Calculated properties

Q: What does r2SCAN with half a core hole give for an O atom (neighbours Ga at 1.90 Å (which has 4 O), Ga at 1.90 Å (4 O), Ga at 1.95 Å (4 O); 2.37 Å from the defect) at an O vacancy (charge +2; the missing O was bonded to 2 Ga and 2 Zn; nearest metals Ga at 2.2 Å, Zn at 2.4 Å, Ga at 2.4 Å, Zn at 2.7 Å and Zn at 2.8 Å) in a-Ga-Zn-O (cation ratio Ga:Zn = 2:1) (broadening of 1 eV, energy axis shifted so the ZnO peak matches experiment) (remark: such values missed their lab check; a learned potential made the glass)?
A: The leading-edge position of the O K-edge XAS at σ_abs = 0.25 Mb is 532.41 eV, the O K-edge absorption centroid position in the 528–548 eV window is 539.12 eV, the oxygen K-edge absorption peak energy (1st of 2 peaks) is 534.6 eV and the O K-edge NEXAFS peak energy (2nd peak out of 2) is 540.5 eV.

Task: estimate the r2SCAN+rVV10 result for the band of the Si-C stretch of CH3 bonded to Si (mixed with the rock of CH3 bonded to Si; 3 modes per cell) at the reacting site after the step N-H* + SiMe3(NMe2) → N-SiMe3* + HNMe2 on (10-10)-oriented β-Si3N4 with 4.5 NH2 and 4.5 NH surface species per nm² (1.3 nm² supercell) (remark: such values missed their lab check in r2SCAN+rVV10; the product may have lower forms).
Answer: min. harmonic freq. in the band 667 cm⁻¹ and harmonic wavenumber of the highest mode in the band 692 cm⁻¹

Q: What does rev-vdW-DF2 give for SiClF* → SiCl* + F* on the Mo/Si-terminated (110) surface of tetragonal MoSi2?
A: The F-Si bond length in the transition state (breaking bond) is 2.33 angstrom, the TS imaginary mode frequency with a frozen slab (absolute value) is 204 cm⁻¹, the q_Bader(ads) at the TS is -0.84 e and the ZPE correction to the forward barrier is -0.03 eV.

Q: What does PBE0-D3(BJ) on r2SCAN+rVV10 geometries give for the reaction Ta-O + CH3OH → Ta-OCH3 + H-O of one molecule with one Ta-O bond in Ta2O5 in the amorphous state (at a typical 2.03 Å bond making Ta–O–Ta angles of 130° and 135°, target Ta bonded to 6 O, leaving O to 3 Ta) (remark: not checked against measurements; a learned potential made the glass; other bonds change too; the search is unsure in glasses with a metal)?
A: The ΔE(free molecule + empty glass → pre-reaction complex) is 0.37 eV.

Q: What does r²SCAN give for a-In2O3 with interstitial F (site where it relaxes to a fluoride ion in the -1 charge state, d(F–In) = 2.29, 2.29, 2.56 Å, E_F = E_C, μ_F = ½E(F2)) (remark: a learned potential made the glass; not checked against measurements; one site in one model)?
A: The formation energy of the defect in the -1 charge state is -3.13 eV.

Task: estimate the HSE result for interstitial oxygen close to the interface between Al2O3 and GaN(0001) (0.0 Å into the GaN from interface 2, the N face, (000-1), of GaN against Al2O3, bonded to 3 Ga at charge +2, bonded to 3 Al at charge -2) (remark: one site in one model).
Answer: total spin magnetization in charge state -1 1 μB, d(O–Al), shortest bond of the O atom, q = -1 1.791 angstrom, IAO charge of the O atom, charge state -1 -0.88 e and Hirshfeld spin moment of the N atom carrying the most spin, charge state -1 0.72 μB

Q: What does HSE06//r2SCAN+rVV10 give for fluorinated MgO(111), 13.1/nm² bridging F, 1.1/nm² adsorbed HF (surface unit cell of 0.92 nm²)?
A: The E_v of the slab's upper half relative to E_vac is -9.77 eV and the lowest unoccupied state in the upper half of the slab, referenced to the vacuum level is -2.60 eV.

Q: What does DD-PBE0 on HSE06 geometries give for the F-Ge pair (F_i–Ge_Zr) in m-ZrO2 (charge state 0, total spin 1/2, approximate point group C1) (remark: a lower, rearranged state exists)?
A: The net unpaired spin on all fluorine atoms combined is 0.00 electrons, the net unpaired spin on all germanium atoms combined is 0.00 electrons, the net unpaired spin on all oxygen atoms combined is 1.04 electrons and the net unpaired spin on all zirconium atoms combined is -0.04 electrons.